First-principles data

With r2SCAN, we obtain for orthorhombic YbAcS3 (space group Cmcm, orthorhombic) a mean atomic volume of 25.1 Å³/atom.